Ba3EuTi4O10 (I4/mmm) / r2SCAN / density of states within about 0.4 eV of the Fermi level 0.466 states/eV per atom / spin polarisation near the Fermi level 45.93 % / shear modulus (Hill average) 80.19 GPa / Young's modulus (Hill average) 200.2 GPa / elastic constant C11 304.3 GPa / elastic constant C12 93.32 GPa
PdAu (Fd-3m) / r2SCAN (remark: doubtful: the k-mesh, or the interpolation on it, may be too coarse) / density of states within about 0.4 eV of the Fermi level 0.749 states/eV per atom
Ag₃Ni₁₂Mn (P4/mmm, tetragonal) / r2SCAN / density of states within about 0.4 eV of the Fermi level 0.994 states/eV per atom / spin polarisation near the Fermi level -63.75 % / largest spin moment on one atom 3.550 μB
NbHf₃C₂Si₂ (P3̄m1, trigonal), ordered P3̄m1 structure with 0% unlike-atom pairs / PBEsol / density of states within about 0.4 eV of the Fermi level 0.345 states/eV per atom